α-cristobalite SiO2(101) with 4.9 single silanols per nm², reaction O-VOCl2* + H2O → O-VCl2(OH)2* (addition across a double bond; following O-H* + VOCl3 → O-VOCl2* + HCl; the grafted V is bonded to one O of the surface), 1.63 nm² cell by r²SCAN+rVV10 (remark: not checked against measurements) → Ea (relative to the adsorbed state) 1.06 eV, apparent barrier referenced to separated reactants 0.32 eV, ΔE‡_rev 0.03 eV